Within RPBE, a (010)-oriented surface of MnCo6Al5 intermetallic [Cmmm, orthorhombic] is found to have a hydrogen adsorption energy calculated with the RPBE functional of -0.54 eV, a CH3 adsorption energy (RPBE) of 0.72 eV and a DFT-RPBE adsorption energy of atomic hydrogen minus that of CH3 of -1.26 eV.